First-principles data

crystal; system; functional; remark; result
oxygen interstitial (O_i) in a-In-Ga-Zn-O with In:Ga:Zn = 5:1:6; site that forms a peroxide in charge state 0, with one O bonded to Zn at 2.04 Å and In at 2.22 Å and the other to In at 2.36, 2.44 and 2.47 Å, EF at the CBM, relative to ½O2; DD-PBE0; "a learned potential made the glass; not checked against measurements, and a related check on crystals missed; one site in one model; includes a lasting rearrangement of the glass"; charged-state formation energy (q = -2) -1.38 eV
H(ads) on Ru(0001) predosed with Si to 15.7 atoms per nm²; 1.59 nm² of surface per periodic cell; rev-vdW-DF2; "this method missed its lab check on clean surfaces; the search may have missed a lower arrangement of the layer"; formation energy w.r.t. H2 gas -0.35 eV
single F-for-O substitution in an amorphous oxide with cation composition In:Ga:Zn = 1:1:2; O site, host d(O–Zn) = 1.93, 2.01, 2.11 Å and d(O–In) = 2.08 Å, EF = E_CBM, μ = ½E(F2) and ½E(O2); HISS; "a learned potential made the glass; not checked against measurements; one site in one model"; "charged-state formation energy (q = +1) -0.53 eV; charged-state formation energy (q = -1) -0.45 eV"
one F atom replacing one O atom in a-InGaZnO4; on O site, pre-defect bond distances 2.02 Å to Ga and 2.11/2.16/2.29 Å to In, EC − EF = 0, w.r.t. ½F2 and ½O2; HSE06 (relaxed in HSE06); "a learned potential made the glass; not checked against measurements; one site in one model"; "charged-state formation energy (q = +1) -0.97 eV; charged-state formation energy (q = -1) 1.83 eV"
CNH2 adspecies on the Si termination of NiSi2(111); -; rev-vdW-DF2; this method missed its lab check; formation energy relative to CH4(g), NH3(g) and H2(g) 2.49 eV
oxygen vacancy near the a-Al2O3/a-In3GaZn2O8 interface; layer: amorphous Al2O3, distance from interface 2: 1.4 Å, bonded atoms: 3 Al, Fermi level: VBM of a-In3GaZn2O8, reference: O2 molecules; hybrid DFT (HSE06); "one site in one model; a nearby site is lower; a lower state of another sort isn't counted; includes a wider rearrangement of the stack; a lower structure may be missing; not checked against measurements"; ΔHf (q = +2) 0.20 eV
IrO(CH2CHCHCH2)/Ir(211); -; rev-vdW-DF2; this method missed its lab check; E_form using solid Ir and CH4, H2O and H2 gases as references 2.38 eV
CH3C(N)NC(CH2)CH2/Cu(111); -; r²SCAN+rVV10//rev-vdW-DF2; the same calculation in rev-vdW-DF2 missed its lab check; formation energy relative to CH4(g), NH3(g) and H2(g) 6.97 eV
fluorine interstitial (F_i) in a-In-Ga-Zn-O with In:Ga:Zn = 2:1:1; at a site where it rests at charge -1 as a fluoride ion, with F bonded to Ga at 2.03 Å, In at 2.31 Å, Zn at 2.32 Å, Fermi level at the conduction band minimum, against ½F2; HISS; "a learned potential made the glass; not checked against measurements; one site in one model"; charged-state formation energy (q = -1) -3.25 eV
TiBr/C54-TiSi2(111) (Si-terminated, Si precoverage 8.8 nm⁻²); 1.36 nm² of surface per periodic cell; rev-vdW-DF2; this method missed its lab check on clean surfaces; "formation energy with Ti(s), HBr(g) and H2(g) as reference states -2.55 eV; weakening of adsorption relative to the clean surface (positive if weaker) -0.10 eV"
an interstitial O2 molecule in amorphous In-Zn oxide (In:Zn = 1:3); at a site beside a void where it rests at charge 0 as a triplet O2 molecule, with O bonded to no metal, and O bonded to Zn at 2.47 Å, Fermi level at the conduction band minimum, against O2 gas; DFT (r2SCAN); "a learned potential made the glass; not checked against measurements, and a related check on crystals missed; without dispersion; one site in one model; includes a lasting rearrangement of the glass"; charged-state formation energy (q = -2) 0.60 eV
fluorine interstitial (F_i) in a-In-Ga-Zn-O with In:Ga:Zn = 2:2:1; fluoride site at q = -1, bond lengths F–Zn 2.09 Å, F–In 2.27 and 2.32 Å, Fermi level at the CBM, relative to ½F2; DFT (r2SCAN); "a learned potential made the glass; not checked against measurements; one site in one model"; charged-state formation energy (q = -1) -3.34 eV
hydrogen interstitial near the heterointerface of an amorphous Al2O3 film on amorphous InGaZnO4; 4.7 Å from interface 1 in a-InGaZnO4, bonded to 1 O for q = +1 and to 1 In + 1 Zn for q = -1, EF at the VBM of a-InGaZnO4, relative to H2 molecules; HISS; "one site in one model; its depth differs with its charge; not checked against measurements"; ΔHf (q = -1) 4.03 eV
nitrogen vacancy (V_N) in the vicinity of the Si3N4/Si(111) interface; d = 2.9 Å into a-Si3N4 from interface 2, 3 Si nearest neighbors, EF − EV(Si) = 0, N2-molecule chemical potential; DFT (r2SCAN); "one site in one model; not checked against measurements"; "ΔHf (q = +1) 2.74 eV; ΔHf (q = 0) 3.64 eV"
Al(C2H5)(EtCp) adsorbed on Al/Ni-terminated NiAl(110); -; RPBE//rev-vdW-DF2; the same calculation in rev-vdW-DF2 missed its lab check; formation energy with Al(s), CH4(g) and H2(g) as reference states 9.51 eV
an O vacancy near the interface of amorphous SiO2 on amorphous InGaZnO4; 5.4 Å into the amorphous InGaZnO4 from interface 1, at a site bonded to 2 Ga + 1 In + 1 Zn, Fermi level at the VBM of amorphous InGaZnO4, against O2 molecules; HISS; "one site in one model; not converged with the cell's size; a lower structure may be missing; not checked against measurements"; ΔHf (q = +2) -3.18 eV
Mo adatom on C-precovered Mo(110) (8.9 C/nm²); 1.12 nm² of surface per periodic cell; rev-vdW-DF2; "this method missed its lab check on clean surfaces; the surface itself rearranges; the layer rearranges into a lower form than its reference; may include a further rebuilding of the surface"; "formation energy against Mo(s) -0.09 eV; weakening of adsorption relative to the clean surface (positive if weaker) -1.20 eV"
OH on Cl-precovered Rh(111) (6.0 Cl/nm²); 1.01 nm² of surface per periodic cell; r²SCAN+rVV10//rev-vdW-DF2; "the same calculation in rev-vdW-DF2 missed its lab check on clean surfaces; the slab's lower magnetic state isn't used"; "ΔE_form (ref. H2O(g) and H2(g)) 0.26 eV; weakening of adsorption relative to the clean surface (positive if weaker) 0.44 eV"
N-for-O substitution in amorphous In-Ga oxide with 1 In to every 2 Ga; O site with original O–Ga bond lengths of 1.88, 1.94, 2.03 and 2.07 Å, EF at the CBM, referenced to ½N2 and ½O2; DD-PBE0; "a learned potential made the glass; not checked against measurements, and a related check on crystals missed; a single hole may be bound too weakly; one site in one model"; charged-state formation energy (q = 0) 5.25 eV
F on O's site in amorphous In-Zn oxide (In:Zn = 1:5); at an O site originally bonded to Zn at 1.94 Å, Zn at 1.94 Å, Zn at 1.96 Å, Zn at 1.96 Å, Fermi level at the conduction band minimum, against ½F2 and ½O2; hybrid DFT (HSE06); "a learned potential made the glass; not checked against measurements; one site in one model; includes a lasting rearrangement of the glass"; "charged-state formation energy (q = +1) -0.80 eV; charged-state formation energy (q = -1) 0.61 eV"
cyclo[C(CH2CH3)CH2CH2CH2CH2] adsorbed on Al/Ir-terminated IrAl(110); -; RPBE//rev-vdW-DF2; the same calculation in rev-vdW-DF2 missed its lab check; ΔE_form (ref. CH4(g) and H2(g)) 7.16 eV
SiCl3 adsorbed on Ni(111); -; RPBE//rev-vdW-DF2; the same calculation in rev-vdW-DF2 missed its lab check; formation energy relative to HCl(g), SiH4(g) and H2(g) -2.32 eV
N on O's site in amorphous In-Ga oxide (In:Ga = 2:1); at an O site originally bonded to Ga at 1.81 Å, In at 2.14 Å, In at 2.28 Å, Fermi level at the conduction band minimum, against ½N2 and ½O2; hybrid DFT (HSE06); "a learned potential made the glass; not checked against measurements, and a related check on crystals missed; one site in one model"; "charged-state formation energy (q = +1) 5.38 eV; charged-state formation energy (q = -1) 4.09 eV"
cyclo[CCCHCHCH] adsorbed on δ-phase Ni2Si(100) with Ni termination (axes b < a < c); -; r²SCAN+rVV10//rev-vdW-DF2; the same calculation in rev-vdW-DF2 missed its lab check; ΔE_form (ref. CH4(g) and H2(g)) 6.50 eV
Si2 adspecies on the Al termination of Al3Ta(110); -; RPBE//rev-vdW-DF2; the same calculation in rev-vdW-DF2 missed its lab check; ΔE_form (ref. SiH4(g) and H2(g)) 0.40 eV
Ti(CH3)2* on Si-terminated TiSi(210) (cell axes b < c < a); -; optB88-vdW//rev-vdW-DF2; the same calculation in rev-vdW-DF2 missed its lab check; formation energy with Ti(s), CH4(g) and H2(g) as reference states 0.40 eV
CH3CNCH3 adsorbed on Al/Sc-terminated Al3Sc(111); -; optB88-vdW//rev-vdW-DF2; the same calculation in rev-vdW-DF2 missed its lab check; formation energy relative to CH4(g), NH3(g) and H2(g) 1.97 eV
interstitial O2 molecule in a-InZnO with In:Zn = 1:2; at a site beside a void where it rests at charge 0 as a triplet O2 molecule, with O bonded to Zn at 2.17 Å, Zn at 2.43 Å, and O bonded to no metal, Fermi level at the conduction band minimum, against O2 gas; DFT (r2SCAN); "a learned potential made the glass; not checked against measurements, and a related check on crystals missed; without dispersion; one site in one model; in a larger cell the conduction band may take its electrons"; charged-state formation energy (q = -2) 0.19 eV
CHCH2OH/Co(0001); -; rev-vdW-DF2; this method missed its lab check; formation energy relative to CH4(g), H2O(g) and H2(g) 2.04 eV
CHNH adsorbed on Si-terminated hexagonal MoSi2(10-11); -; RPBE//rev-vdW-DF2; the same calculation in rev-vdW-DF2 missed its lab check; formation energy relative to CH4(g), NH3(g) and H2(g) 1.56 eV
V_N defect in the interface region of Al2O3 on Al0.25Ga0.75N(0001); 1.5 Å into the Al0.25Ga0.75N from interface 1, the Ga face, (0001), of Al0.25Ga0.75N against Al2O3, at a site bonded to 1 Al + 3 Ga, Fermi level at the VBM of Al0.25Ga0.75N, against N2 molecules; hybrid DFT (HSE06); "one site in one model; not checked against measurements"; "ΔHf (q = 0) 4.47 eV; ΔHf (q = -1) 7.80 eV; ΔHf (q = -2) 12.09 eV; ΔHf (q = -3) 16.38 eV"
oxygen interstitial close to the SiO2/Si3N4 interface; 2.9 Å into the amorphous Si3N4 from interface 1, bonded to 2 Si at charge +1, bonded to 2 Si at charge -2, Fermi level at the VBM of amorphous Si3N4, against O2 molecules; DFT (r2SCAN); "one site in one model; includes a wider rearrangement of the stack; not converged with the cell's size; not checked against measurements"; ΔHf (q = -1) -0.90 eV